First-principles data

Crystal, Symmetry, Case, Theory, Remark, Result
tetragonal Rb₂TeCl₂Br₄, I4/m, "substitutional aluminum on the tellurium site (Al_Te), 1 in every 4 substituted", DFT-r2SCAN, doubtful, substitution energy -2.65 eV
triclinic BiLa₆As₃Te₂, P-1, "neutral vacant arsenic site (Va_As) (site 1 of 2), 36-atom simulation cell", DFT-r2SCAN, -, density of states within about 0.4 eV of the Fermi level 0.441 states/eV per atom
trigonal Sn₂Sc₆O, P-3m1, "neutral hydrogen interstitial (Hᵢ), 27-atom cell, μ_i = μ_i(pure element)", DFT-PBEsol, -, defect formation energy -0.80 eV
tetragonal Cu₄Pd₄Pt, I4/mmm, "neutral vacant copper site (Va_Cu), 27-atom cell, μ_i = μ_i(pure element)", SOGGA, doubtful: it includes the strain energy of another functional's geometry, defect formation energy 1.86 eV